Nb2B [I4/mcm] by r²SCAN => bulk modulus 230 GPa
orthorhombic ZnGeN2 [Pna21] by PBEsol => bulk modulus 180 GPa
Sr2MgAg2 [C2/c] by r²SCAN => bulk modulus 33 GPa
double perovskite Ba2MnMoO6 [Fm-3m] by r2SCAN+U => bulk modulus 133 GPa
In3Te4 [R-3m] by r2SCAN+rVV10 => bulk modulus 34 GPa
Sc8C5 [C2/m] by r2SCAN+rVV10 => bulk modulus 103 GPa
Al1 Ba1 In1 Te4 [P4/nbm] by r²SCAN => bulk modulus 22 GPa
Co1 Hf2 In1 [Fm-3m] by r2SCAN+rVV10 => bulk modulus 135 GPa